Simulation summary

HSE06-D3//r2SCAN+rVV10 gives HexSH adsorbed on amorphous SiO2 with 2.1 OSiMe3 and 2.1 OH per nm² (0.69 intact molecules per nm²) (remark: not checked against measurements; one small patch, and a learned potential made the glass; the surface is metastable, as it has a lower form) an energy of adsorption, negative when adsorption is favorable of -0.73 eV.

RPBE-D3//r2SCAN+rVV10 predicts that SiPh(OMe)3 adsorbed on hydroxylated monoclinic HfO2(-111), with 2.3 terminal OH and 2.3 bridging OH per nm² (0.76 intact molecules per nm²) (remark: not checked against measurements) has an energy of adsorption, negative when adsorption is favorable of -1.71 eV.

r2SCAN+rVV10 predicts that (benzene)(1,3-cyclohexadiene)ruthenium adsorbed on β-Si3N4(0001) with 6.0 F and 6.0 NH per nm² (0.67 intact molecules per nm²) (remark: not checked against measurements) has an energy of adsorption, negative when adsorption is favorable of -0.69 eV.

r2SCAN+rVV10 gives ClF3 adsorbed on 4H-SiC(0001), with one OH on each top Si atom (coverage 1.02 per nm², intact) (remark: not checked against measurements; an idealized termination) an energy of adsorption, negative when adsorption is favorable of -0.53 eV.

r2SCAN+rVV10 gives acetone adsorbed on bare Si(100), with buckled dimers (p(2×2)) (0.85 intact molecules per nm²) (remark: this method missed its lab check) an energy of adsorption, negative when adsorption is favorable of -2.26 eV.

vdW-DF2 gives pyridine adsorbate on a bare Al(111) slab (0.91 intact molecules per nm²) (remark: the same calculation in r2SCAN+rVV10 missed its lab check) an energy of adsorption, negative when adsorption is favorable of -0.66 eV.

rev-vdW-DF2 predicts that N2H4 on Cl-precovered Ru(0001) (6.9 Cl/nm²) (surface cell area 1.02 nm²) (remark: this method missed its lab check on clean surfaces) has an Ead (negative = bound) of -1.74 eV and a change in E_ads with respect to the pristine surface (positive = less strongly bound) of 0.00 eV.

ωB97M-V//r2SCAN+rVV10 gives Al(OMe)3 adsorbed on hydroxylated α-Al2O3(0001), with 15.3 bridging OH per nm² (0.73 intact molecules per nm²) (remark: not checked against measurements; counts from the monomer, though the vapour can be largely dimers) an energy of adsorption, negative when adsorption is favorable of -2.67 eV.

r2SCAN+rVV10 predicts that SiMe3F adsorbed on bare TiN(100) (0.86 intact molecules per nm²) (remark: this method missed its lab check) has an energy of adsorption, negative when adsorption is favorable of -0.78 eV.

RPBE//rev-vdW-DF2 gives MoF6 adsorbed on Mo(110) precovered with 10.7 H per nm² (1.12 nm² cell) (remark: the same calculation in rev-vdW-DF2 missed its lab check on clean surfaces; a bond is so stretched that an adsorbate may be little more than its pieces; an adsorbed state may be short-lived; a ligand has nearly left the adsorbed molecule) an Ead (negative = bound) of -0.66 eV.

r2SCAN+rVV10 predicts that AlEt3 adsorbed on hydroxylated anatase TiO2(001), with 4.7 terminal OH per nm² (coverage 0.78 per nm², intact) (remark: not checked against measurements; the real surface's reconstruction is left out; counts from the monomer, though the vapour can be largely dimers) has an energy of adsorption, negative when adsorption is favorable of -1.48 eV.

r2SCAN+rVV10//rev-vdW-DF2 gives AlHCl2 adsorbed on Ir(111) (remark: the same calculation in rev-vdW-DF2 missed its lab check; a bond is so stretched that an adsorbate may be little more than its pieces) an Ead (negative = bound) of -3.62 eV and a formation energy, ΔE_form, using solid Al, HCl gas and H2 gas as references of -5.29 eV.